First-principles data

Formula & Symmetry & Functional & Result \\
\hline
NbRuMo4 & Cmmm, orthorhombic & PBEsol+DMFT & largest lasting moment of a d shell in the paramagnet 0.151 μB; largest instantaneous moment of a d shell 1.756 μB; mass enhancement of the quasiparticles 1.139 \\
Mg5S2Te3 & I-4m2 & DFT (PBEsol) & volume 28.4 Å³/atom \\